{"formula": "ZnMg₃O₄", "sg": "R3̄m", "xc": "r2SCAN", "rms atomic displacement of magnesium per Cartesian direction at 298 K [Å]": 0.064, "rms atomic displacement of zinc per Cartesian direction at 298 K [Å]": 0.070, "rms atomic displacement of oxygen per Cartesian direction at 298 K [Å]": 0.066}
{"formula": "VLaO₄", "sg": "P2₁/c", "xc": "r2SCAN", "rms atomic displacement of lanthanum per Cartesian direction at 298 K [Å]": 0.079, "rms atomic displacement of vanadium per Cartesian direction at 298 K [Å]": 0.073, "rms atomic displacement of oxygen per Cartesian direction at 298 K [Å]": 0.104}
{"formula": "K₂MgSe₂O₆", "sg": "R3̄m", "xc": "r2SCAN", "rms atomic displacement of potassium per Cartesian direction at 298 K [Å]": 0.139, "rms atomic displacement of magnesium per Cartesian direction at 298 K [Å]": 0.091, "rms atomic displacement of selenium per Cartesian direction at 298 K [Å]": 0.085, "rms atomic displacement of oxygen per Cartesian direction at 298 K [Å]": 0.114}
{"formula": "KCdCO₃F", "sg": "P6̄c2", "xc": "r2SCAN", "rms atomic displacement of potassium per Cartesian direction at 298 K [Å]": 0.141, "rms atomic displacement of cadmium per Cartesian direction at 298 K [Å]": 0.109, "rms atomic displacement of carbon per Cartesian direction at 298 K [Å]": 0.108, "rms atomic displacement of oxygen per Cartesian direction at 298 K [Å]": 0.137, "rms atomic displacement of fluorine per Cartesian direction at 298 K [Å]": 0.203}
{"formula": "CrUSe3", "sg": "Pnma", "xc": "r2SCAN", "rms atomic displacement of chromium per Cartesian direction at 298 K [Å]": 0.094, "rms atomic displacement of uranium per Cartesian direction at 298 K [Å]": 0.098, "rms atomic displacement of selenium per Cartesian direction at 298 K [Å]": 0.095}
{"formula": "Sn₅Y₂", "sg": "Pmmn", "xc": "r2SCAN", "rms atomic displacement of yttrium per Cartesian direction at 298 K [Å]": 0.085, "rms atomic displacement of tin per Cartesian direction at 298 K [Å]": 0.098}
{"formula": "RuAsP", "sg": "P2/m", "xc": "r2SCAN", "rms atomic displacement of ruthenium per Cartesian direction at 298 K [Å]": 0.050, "rms atomic displacement of arsenic per Cartesian direction at 298 K [Å]": 0.057, "rms atomic displacement of phosphorus per Cartesian direction at 298 K [Å]": 0.061}
{"formula": "BaHf4(PO4)6", "sg": "R-3", "xc": "r2SCAN", "rms atomic displacement of barium per Cartesian direction at 298 K [Å]": 0.167, "rms atomic displacement of hafnium per Cartesian direction at 298 K [Å]": 0.067, "rms atomic displacement of phosphorus per Cartesian direction at 298 K [Å]": 0.072, "rms atomic displacement of oxygen per Cartesian direction at 298 K [Å]": 0.110}
{"formula": "Ca4Al6O12Te", "sg": "I-43m", "xc": "r2SCAN", "rms atomic displacement of calcium per Cartesian direction at 298 K [Å]": 0.119, "rms atomic displacement of aluminum per Cartesian direction at 298 K [Å]": 0.084, "rms atomic displacement of oxygen per Cartesian direction at 298 K [Å]": 0.116, "rms atomic displacement of tellurium per Cartesian direction at 298 K [Å]": 0.138}
{"formula": "AgMg2InSe4", "sg": "Cm", "xc": "r2SCAN+rVV10", "rms atomic displacement of silver per Cartesian direction at 298 K [Å]": 0.220, "rms atomic displacement of magnesium per Cartesian direction at 298 K [Å]": 0.144, "rms atomic displacement of indium per Cartesian direction at 298 K [Å]": 0.141, "rms atomic displacement of selenium per Cartesian direction at 298 K [Å]": 0.144}
{"formula": "EuGe3", "sg": "P63/mmc", "xc": "r2SCAN", "rms atomic displacement of europium per Cartesian direction at 298 K [Å]": 0.117, "rms atomic displacement of germanium per Cartesian direction at 298 K [Å]": 0.107}
{"formula": "FeOCl-type TiNBr", "xc": "r2SCAN+rVV10", "rms atomic displacement of titanium per Cartesian direction at 298 K [Å]": 0.081, "rms atomic displacement of nitrogen per Cartesian direction at 298 K [Å]": 0.083, "rms atomic displacement of bromine per Cartesian direction at 298 K [Å]": 0.118}